We ran DFT-HSE06 on orthorhombic AgCNS ((001) in-plane biaxial strain of -3%) and found that its computed smallest direct gap is 3.433 eV.

We ran r2SCAN0 on PdPtSn$_{2}$S$_{8}$ in P-1 (under biaxial strain of +3.6% in the (100) plane, other dimensions fixed) and found that its computed smallest direct gap is 2.282 eV.

We ran DFT-HSE06 on ZnLi3 in Pm-3m and found that its computed band gap is 0.00 eV.

When CaCdGa$_{3}$ in I-4m2 is calculated with DFT-HSE06, the energy of formation is -0.35 eV per atom.

We ran DFT-HSE06 on RhPt$_{2}$Zn in P4/mmm and found that its bulk modulus is 233 GPa.

When Ba2ZnAl7 in P-4m2 is calculated with DFT-PBEsol, the resistivity at 300 K is 26.7 μΩ cm.

We ran PBEsol+D3(BJ) on ordered In$_{0.25}$Ga$_{0.25}$Al$_{0.5}$N in Amm2 (remark: doubtful: it includes the strain energy of another functional's geometry) and found that its energy of formation is -0.85 eV per atom.

When La$_{3}$AlO in Pm-3m is calculated with DFT-r2SCAN, the resistivity at 300 K is 22.9 μΩ cm.

When ZnAl2SeS3 in Cm is calculated with r2SCAN+D3(BJ) (remark: doubtful: it includes the strain energy of another functional's geometry), the energy of formation is -1.18 eV per atom.

We ran DFT-r2SCAN on KLi$_{2}$P in R-3m and found that its computed smallest direct gap is 1.078 eV.

We ran DFT-HSE06 on BSi$_{2}$P in I-42d and found that its computed smallest direct gap is 0.969 eV.

We ran DFT (LDA) on In4SnGeS2 in I-4 and found that its energy of formation is -0.25 eV per atom.